Si(100)-(2×1) with the dangling bond of each dimer atom saturated by H, band of the umbrella of CH3 bonded to C (mixed with the wag of CH2 bonded to C and N; one mode per cell) at the reacting site after the step Si-H* + Hf(NEtMe)4 → Si-NEtMe* + HfH(NEtMe)3, in-plane cell area of 1.2 nm² | rev-vdW-DF2 (remark: not checked against measurements; the product may have lower forms) | I_IR per cell (E ⊥ surface): 9.3 km/mol
monoclinic HfO2 in P2_1/c, P_Hf, q = -1, with off-site relaxation of the phosphorus atom | GGA-PBEsol | on-site force constant of P along the softest direction: 20.6 eV/Å² | on-site force constant of P along the intermediate principal axis: 25.1 eV/Å² | on-site IFC of P (stiffest axis): 27.8 eV/Å²
InGaZnO4 (amorphous), Ga atom (neighbours O at 1.86, 1.87, 1.92 and 1.93 Å; nearest metal Zn at 2.98 Å; 2.33 Å from the defect) at an O vacancy (charge +2; the missing O was bonded to 2 Ga and 1 Zn; nearest metals Ga at 2.3 Å, Zn at 2.6 Å, Ga at 3.0 Å, Ga at 3.4 Å and Zn at 3.4 Å) | r²SCAN (remark: such values missed their lab check; a learned potential made the glass) | ⁷¹Ga quadrupole coupling C_Q (eQV_zz/h): 51.7 MHz | quadrupolar asymmetry parameter η_Q: 0.28
Ru(0001) (clean surface), reaction [C2H5O]* + MoO2Cl2 → Cl* + [C2H5O]MoO2Cl* at a full inhibitor layer of ethanol (bound by EtOH → C2H5O* + ½ H2; 5.7 per nm²), less one molecule per cell,, surface cell area 1.57 nm², p = 10 Pa | transition-state theory on optB88-vdW//r2SCAN+rVV10 (remark: not checked against measurements; the adsorbed precursor is ionized, so this holds only at about one per cell; the product can fall back, so it assumes a further step that takes 1 s; with estimated vibrations) | log10 of the net turnover frequency in s⁻¹ at 250 °C, neglecting competing reactions: 4.2 | log10 of the net turnover frequency in s⁻¹ at 400 °C, neglecting competing reactions: 1.7 | log10 of the net turnover frequency in s⁻¹ at 550 °C, neglecting competing reactions: -1.0
a single W adatom on Rh(111) | transition-state theory on RPBE with PBEsol's prefactor (remark: the same calculation in r2SCAN+rVV10 missed its lab check on barriers) | jump rate per path along the easiest diffusion direction at 25 °C: 130000 s⁻¹ | jump rate per path along the easiest diffusion direction at 100 °C: 3.8e+06 s⁻¹ | jump rate per path along the easiest diffusion direction at 250 °C: 1.8e+08 s⁻¹ | jump rate per path along the easiest diffusion direction at 400 °C: 1.6e+09 s⁻¹
α-quartz O2Si, V_Si–Ge_Si, charge 0, atom: O with 2 O at 1.45 to 1.46 Å, part of the defect | r²SCAN | O Bader charge q (ground state): -0.05 e | shift in the QTAIM atomic charge of O from its value in the defect-free crystal: 1.58 e
an adlayer of atomic F on Si-terminated NbSi2(10-12), 1.53 nm² cell | optB88-vdW//rev-vdW-DF2 (remark: not checked against measurements; the surface itself rearranges; may be far too high, as forms that rebuild the surface were set aside) | E_f per adsorbate at 16.3 nm⁻² (average, referenced to F2(g)): -3.97 eV | E_f per adsorbate at 17.6 nm⁻² (average, referenced to F2(g)): -3.96 eV | E_f per adsorbate at 19.6 nm⁻² (average, referenced to F2(g)): -3.88 eV
In-Zn-O in the amorphous phase (In:Zn at. ratio 1:2), O atom (bonded to 2 In and 2 Zn; 2.66 Å from the defect) at interstitial H (charge -1; as H on metal; nearest metals Zn at 1.6 Å, In at 2.3 Å, In at 2.5 Å, Zn at 2.8 Å and In at 3.1 Å) | r²SCAN (remark: not checked against measurements; a learned potential made the glass; the structure isn't a minimum in HSE06; usually not the lowest form at this charge; includes a lasting rearrangement of the glass; without the cell's charged background, about 0.2 eV higher per unit of positive charge; with the core hole its sign may differ) | O 1s binding energy shift in the initial-state approximation, relative to the O mean in the pristine film: -0.08 eV | defect-induced initial-state shift in the O 1s binding energy of the same atom: -0.11 eV
the reaction SiHCl2* → SiCl2* + H* on Cu(111) | r2SCAN+rVV10//rev-vdW-DF2 (remark: not checked against measurements) | reaction energy for separately adsorbed reactants and products: -0.06 eV
surface dissociation step H2(ad) → 2 H(ad) on molybdenum(110) with a pre-existing oxygen coverage of 8.0 atoms per nm², in-plane cell area 1.12 nm² | RPBE//rev-vdW-DF2 (remark: getting through the layer probably has a higher barrier) | activation energy from the adsorbed reactant: 0.12 eV | E_TS − E(separately adsorbed products): 0.72 eV | apparent activation energy relative to the gas-phase reactant: 0.14 eV
reaction Ti(N(CH3)2)2Cl2* → Ti(N(CH3)2)Cl2* + N(CH3)2* on N/Ti-terminated TiN(100) | rev-vdW-DF2 | titanium-nitrogen distance in the activated complex (bond being broken): 3.59 Å | abs(ν_imag) at the TS, rigid slab: 94 cm^-1 | net charge on the adsorbate at the saddle point (Bader partitioning): -0.85 e | ΔZPE‡ (forward): -0.06 eV
rutile TiO2 with 1 Ti replaced by Be and 1 oxygen vacancy in a supercell of 16 formula units, lowest-energy configuration found, zero stress, space group P1 | HSE06 on r2SCAN+rVV10 geometries (remark: not checked against measurements; the rutile cell is partly reconstructed; the rutile cell can't hold a distortion that may lower it) | calculated energy gap: 3.6 eV
hafnon (HfO4Si), H_i–H_i, charge -1, spin 1/2, about C2 symmetry, nucleus: O with 1 Si at 1.74 Å and 2 Hf at 2.10 to 2.11 Å, 2.1 Å from the atom with the most spin, mean of 2 alike | r2SCAN on HSE06 geometries (remark: this charge is never the stable one) | nuclear quadrupole coupling constant of ¹⁷O: 2.69 MHz | Voronoi atomic spin population ρ: 0.029 electrons
isolated Rh adatom on clean β-Si3N4(0001) | transition-state theory on r2SCAN+rVV10 (remark: this method missed its lab check on barriers; the surface is metastable, as it has a lower form) | jump rate per path along the easiest diffusion direction at 25 °C: 2.6e-23 s⁻¹ | jump rate per path along the easiest diffusion direction at 100 °C: 3.3e-16 s⁻¹ | jump rate per path along the easiest diffusion direction at 250 °C: 4.2e-08 s⁻¹ | jump rate per path along the easiest diffusion direction at 400 °C: 0.0013 s⁻¹
freestanding (011)-oriented monoclinic Hf0.5Zr0.5O2 (P21/c) thin film with a thickness of 8 cation layers, Hf and Zr occupying alternate planes, +3% equibiaxial strain, adsorbate-free | r2SCAN+rVV10 (remark: not checked against measurements) | effective coordination number (ECoN) of cation layer 7 from the higher-vacuum-level surface: 6.2 | effective coordination number (ECoN) of cation layer 8 from the higher-vacuum-level surface: 5.0
the aqueous equilibrium [Fe(H2O)6]³⁺ + C2H4O7P2⁴⁻ ⇌ [Fe(C2H5O7P2)(OH)(H2O)3]⁻ + 2 H2O, ligand, in any protonation state: 1-hydroxyethane-1,1-diphosphonate | PBE0-D3(BJ)/SMD//B3LYP-D4 with no outer waters (remark: the same calculation in ωB97M-V/SMD missed its lab check; the method's mean absolute error on like measurements is 8.8 log units) | log stability constant (log₁₀ K) at 25 °C: 57.2
Cr–Fe pair (neutral atoms, isolated), head-on approach along the lowest potential curve found, at the stated c.m. energy | scalar-relativistic r2SCAN (remark: not checked against measurements) | apsis of the collision at 1 eV: 1.616 Å | apsis of the collision at 3 eV: 1.422 Å | apsis of the collision at 10 eV: 1.257 Å | apsis of the collision at 30 eV: 1.092 Å | apsis of the collision at 100 eV: 0.885 Å | apsis of the collision at 300 eV: 0.691 Å